Simulation summary

According to Boltzmann equation in PET-MAD, on a structure that the potential relaxed and DFT didn't, with Ba's mass set to 39, BaFe₃PtSb₁₂ (R3̄, no. 148) (temperature: 300, grain: 50, mass of: Ba, mass: 39.0) has a mean phonon thermal conductivity for 50 nm grains at 300 K from the Boltzmann transport equation with a machine-learned interatomic potential and a modified mass for one atomic species of 2.99 W/m·K.